Simulation summary

1. Ba6Rh2IBr3 [C2/m]: r2SCAN+rVV10 average Bader charge of Ba 1.18 e, average Bader charge of Rh -1.82 e, average Bader charge of I -0.83 e, average Bader charge of Br -0.88 e